DFT results

RPBE ΔSCF on r²SCAN+rVV10 geometries gives a C atom (bonded to 3 H and C; one of 6 alike) of intact adsorbed Mo(NtBu)2(NMe2)2 on clean (111) surface of copper (θ = 0.67 nm⁻²) (remark: not checked against measurements; the hole is probably overscreened in this small cell; a charge-transfer final state, so the main line may lie higher) a core-level C 1s binding-energy shift (relative to C bonded to 3 H and C in gaseous Mo(NtBu)2(NMe2)2, after adding the adsorbate-free surface's work function) of 0.04 eV.

r²SCAN ΔSCF predicts that the S-S pair (S_C–S_C) in diamond (C) (charge 0, atom: C with 3 C at 1.48 to 1.54 Å and 1 S at 1.72 Å, 1.7 Å from the defect) (remark: such values missed their lab check; one k-point can split like atoms by about 0.3 eV) has a C 1s core-level shift relative to the perfect crystal of -0.99 eV, an initial-state C 1s binding-energy shift with respect to the pristine crystal of -0.49 eV and a screening contribution to the C 1s binding-energy shift with respect to the pristine crystal of -0.50 eV.

r²SCAN ΔSCF on r²SCAN+rVV10 geometries predicts that a C atom (bonded to H and 2 C, and to W of the surface; C-C 1.44 to 1.47 Å, C-surface W 2.19 Å; one of 2 alike) of intact adsorbed benzaldehyde on bare W(110) (coverage 0.88 per nm²) (remark: not checked against measurements) has a core-level C 1s binding-energy shift (relative to C bonded to H and 2 C in gaseous benzaldehyde, C-C 1.39 Å, after adding the adsorbate-free surface's work function) of -1.94 eV, an initial-state part of the C 1s shift (relative to C bonded to H and 2 C in gaseous benzaldehyde, C-C 1.39 Å, after adding the adsorbate-free surface's work function) of 0.88 eV and a final-state (screening) part of the C 1s shift (relative to C bonded to H and 2 C in gaseous benzaldehyde, C-C 1.39 Å, after adding the adsorbate-free surface's work function) of -2.82 eV.

HSE06 ΔSCF on r²SCAN+rVV10 geometries gives a C atom (in CH3; bonded to 3 H, and to Si of the surface) of reacted SiMe3(NMe2) (split into C4H12NSi (on C and Si) and CH3 (on Si)) on clean hexagonal 4H-SiC(11-20) (θ = 0.93 nm⁻²) (remark: not checked against measurements; other products may be lower) a C 1s CLS (reference: C bonded to 3 H and 1 Si in gaseous TMSDMA) of -0.90 eV.

PBEsol ΔSCF on r²SCAN+rVV10 geometries gives a C atom (in C9H24N3Zr; bonded to 3 H and N; one of 3 alike) of the adsorbed product of the step Zr(NEtMe)4 → Zr(NEtMe)3* + NEtMe* on bare TiN(100) (coverage 0.86 per nm²) (remark: not checked against measurements; the product may have lower forms; the hole is probably overscreened in this small cell) a core-level C 1s binding-energy shift (relative to C bonded to 3 H and N in gaseous Zr(NEtMe)4, a mean over 4 such atoms, after adding the adsorbate-free surface's work function) of -1.35 eV.

HSE06 ΔSCF on r²SCAN+rVV10 geometries predicts that a C atom (in C9H21O3Ti; bonded to H, O and 2 C; one of 3 alike) of the adsorbed product of the step Ti(OiPr)4 → Ti(OiPr)3* + OiPr* on pristine monoclinic HfO2(-111) (θ = 0.76 nm⁻²) (remark: not checked against measurements; the product may have lower forms) has a core-level C 1s binding-energy shift (relative to C bonded to H, O and 2 C in gaseous Ti(OiPr)4) of 0.02 eV.

PBEsol ΔSCF on HSE06 geometries predicts that a C atom (bonded to 1 C at 1.29 Å and 2 Si at 1.84 to 1.86 Å; bonded to the added C; 0.7 Å into the amorphous SiO2 from the interface) at interstitial C (charge +2; 1.6 Å into the amorphous SiO2 from the interface) in a stack of SiO2 film on (1-100)-oriented 4H-SiC (remark: atoms' shifts narrowly missed their lab check; one small model of the interface; includes a wider rearrangement of the stack; atoms move off their sites) has a C 1s chemical shift relative to the same atom in the absence of the defect of 0.02 eV, an initial-state component of the C 1s CLS vs. the same atom in the defect-free cell of -0.47 eV and a final-state (screening) contribution to the C 1s binding energy shift relative to the same atom in the defect-free structure of 0.49 eV.

r²SCAN ΔSCF on r²SCAN+rVV10 geometries predicts that a C atom (bonded to 2 O and C) of intact adsorbed tBuCOOH on bare Co(0001) (coverage 1.19 per nm²) (remark: not checked against measurements) has a core-level C 1s binding-energy shift (relative to C bonded to 2 O and C in gaseous tBuCOOH, after adding the adsorbate-free surface's work function) of -2.29 eV, an initial-state part of the C 1s shift (relative to C bonded to 2 O and C in gaseous tBuCOOH, after adding the adsorbate-free surface's work function) of 2.23 eV and a final-state (screening) part of the C 1s shift (relative to C bonded to 2 O and C in gaseous tBuCOOH, after adding the adsorbate-free surface's work function) of -4.52 eV.

PBEsol ΔSCF on r²SCAN+rVV10 geometries predicts that a C atom (bonded to H, 2 C and Zr; one of 5 alike) of intact adsorbed ZrCp(NMe2)3 on bare cubic TaN(100), distorted (coverage 0.65 per nm²) (remark: not checked against measurements; the thin slab distorts; the surface is metastable, as it has a lower form; the slab is probably too thin, so it may be 0.4 eV off; the hole is probably overscreened in this small cell; a charge-transfer final state, so the main line may lie higher) has a core-level C 1s binding-energy shift (relative to C bonded to H, 2 C and Zr in gaseous ZrCp(NMe2)3, after adding the adsorbate-free surface's work function) of -1.05 eV.

HSE06 ΔSCF on r²SCAN+rVV10 geometries gives a C atom (in a molecule with no bond to the surface; bonded to 3 C and Pt) of intact adsorbed Pt(MeCp)Me3 on hydroxylated (0001) surface of α-Al2O3 with a bridging OH density of 15.3 nm⁻² (θ = 0.73 nm⁻²) (remark: not checked against measurements) a core-level C 1s binding-energy shift (relative to C bonded to 3 C and Pt in gaseous Pt(MeCp)Me3) of -0.83 eV.

HSE06 ΔSCF on r²SCAN+rVV10 geometries predicts that a C atom (bonded to 3 H and N; one of 2 alike) of intact adsorbed HNMe2 on amorphous SiO2 with 4.1 F per nm² (coverage 0.69 per nm²) (remark: not checked against measurements; one small patch, and a learned potential made the glass; the surface is metastable, as it has a lower form) has a C 1s CLS referenced to C bonded to 3 H and N in free HNMe2 molecule of 0.96 eV.

HSE06 ΔSCF on r²SCAN+rVV10 geometries predicts that a C atom (in C9H24HfN3; bonded to 3 H and N; one of 3 alike) of the adsorbed product of the step Hf(NEtMe)4 → Hf(NEtMe)3* + NEtMe* on bare (10-10) facet of hexagonal wurtzite ZnO (θ = 0.75 nm⁻²) (remark: not checked against measurements; the product may have lower forms) has a C 1s core-level shift (CLS) vs. C bonded to 3 H and N in gas-phase TEMAH, averaged over 4 such atoms of 0.00 eV.